Within HSE06-D3(BJ)//r2SCAN+rVV10 with a CCSD(T) cluster correction, the etch step (*O)2SiF2 + HF(g) + NH3(g) → (*O)SiF3 + *OH + NH3(g) (HF breaking the Si-O back bond, with NH3 as the proton's relay; once the site has reacted with 1 HF) on a-SiO2 surface at a coverage of 4.1 F nm⁻² (Si center, neighbors before reaction F (1.56 Å), F (1.57 Å), O (1.60 Å) and O (1.60 Å), scission of the 1.60 Å bond, 1.45 nm² cell) (remark: not checked against measurements; one patch of a glass that a learned potential made; one site of one small amorphous model; the surface is metastable, as it has a lower form) is found to have a total binding energy of the two coadsorbed reactants relative to the free molecules and surface (negative if bound) of -0.98 eV, a net energy change from isolated reactants to isolated products of -0.60 eV, a ΔE_rxn from isolated reactants to adsorbed products (before desorption) of -1.11 eV and a desorption energy of the gas-phase product of 0.51 eV.